First-principles data

| compound | case | method | remark | ΔE^f (q = 0, σ ∥ [100], ε = -1%) [meV] |
|---|---|---|---|---|
| beta-Ga2O3 | Li atom occupying a Ga lattice site next to a S atom occupying an O lattice site, lowest-energy structure taken separately for each charge | hybrid DFT (HSE06) | a charge isn't stable at this strain; not checked against measurements | 50 |